formula, symmetry, system, functional, remark, surface energy per unit area [J/m^2]
Y2S3, Pnma, "(010) surface, 5.7 Å film", PBEsol, -, 0.96
BaRhIrSn2(100) surface, "P4/nmm, No. 129", 4.6 Å film, SevenNet-0 (machine-learned potential), -, 0.58
TaMo5(10-10) surface, "P-3m1, No. 164", 3.9 Å film, HSEsol+SOC, doubtful: it includes the strain energy of another functional's geometry, 3.48
barium monosilicide (BaSi), "Pnma, No. 62", "(010) slab, 6.1 Å film", r2SCAN, doubtful: it includes the strain energy of another functional's geometry, 0.58
CsTlCu2Cl4, I222, "(010) surface, 11.9 Å film", LDA, doubtful: it includes the strain energy of another functional's geometry, 0.18
ZrTi3V2C6(100) surface, "C2/m, No. 12", 13.7 Å film, BLYP, doubtful: it includes the strain energy of another functional's geometry, 2.97
ScZrRu2(110) surface, "Fm-3m, No. 225", 9.0 Å film, WC, doubtful: it includes the strain energy of another functional's geometry, 2.36
Ba2PtNi(11-20) surface, "R3m, No. 160", 6.5 Å film, PBEsol, -, 0.68